Calculated properties

- IrPS [No. 198]: HSE06 calculated minimum direct band gap 3.19 eV, calculated electronic band gap Eg with SOC included 2.62 eV
- SrMgOTe [No. 186]: r2SCAN calculated minimum direct band gap 2.41 eV